Simulation summary

PBEsol gives Mg diffusion along the Σ11 (113)[1-10] symmetric tilt grain boundary in fcc Al (remark: the same calculation in r2SCAN missed its lab check) an energy of the substitutional Mg above the most stable state of Mg there of 0.00 eV and an energy of the pair of substitutional Mg and a vacancy on Al sites above the most stable state of Mg there of 0.52 eV.